Calculated properties

PbC (space group R-3m, rhombohedral) was studied in DFT (LDA), where its energy of formation equals 1.03 eV/atom.
Within PBE+U, Ca2CoAl3O8 (space group P21, monoclinic) is found to have an energy of formation of -3.04 eV/atom.